DFT results

[r2SCAN] wurtzite AlN with Zn on 16.7% of the cation sites and Ti on 16.7% of the cation sites, (0001) film at +1% biaxial strain, one quasi-random Al32Zn8Ti8N48 cell, single domain (remark: not checked against measurements): stiffness matrix element C11 = 326 GPa, stiffness matrix element C12 = 130 GPa, stiffness matrix element C13 = 117 GPa, stiffness matrix element C33 = 270 GPa, stiffness matrix element C44 = 101 GPa
[RPBE] Ti at the Σ11 (113)[1-10] STGB in bcc Mo, one solute atom per 0.99 nm² (remark: the same calculation in r2SCAN missed its lab check): solute binding energy at the most stable site relative to a substitutional site in bulk Mo, negative if bound = -0.27 eV